Calculated properties

Compound, Symmetry, Case, Theory, Result
CrCoO3, #148, -, HSE06 hybrid DFT, largest on-site spin moment 2.566 μB
CdGe4Te5, #139, lattice parameters set to CdSn4Te5 values, PET-OMat-S (machine-learned potential), lowest optical phonon frequency at Γ (imaginary shown as negative) -113.9 cm⁻¹
CdZnMg4Se6, #1, -, r2SCAN meta-GGA, calculated electronic band gap 2.61 eV
SnAl2ZnN4, #121, -, DD-RSH-CAM, calculated direct band gap 3.430 eV